When a Ga atom (bonded to 4 O; 3.78 Å from the defect) at an O vacancy (charge 0; the missing O was bonded to 1 Ga and 2 Zn; nearest metals Ga at 1.4 Å, Zn at 1.8 Å, Ga at 2.9 Å, Zn at 3.1 Å and Ga at 3.8 Å) in reduced-density amorphous InGaZnO4 (ρ = 5.53 g cm⁻³) is calculated with HSE06 on r2SCAN geometries (remark: such values missed their lab check; a learned potential made the glass), the ⁷¹Ga quadrupolar coupling constant C_Q is -19.4 MHz.